Pd2GeSi [Pmc21]
functional: PET-OMAD-S (machine-learned potential)
modulus of rigidity (Hill average): 52.24 GPa
isotropic Young's modulus in the Voigt–Reuss–Hill (VRH) scheme: 140.1 GPa

ZrSn3Se8 [P-3m1], sheet, 2 layers
functional: PBE+D3(BJ)
CBM depth below vacuum: 5.70 eV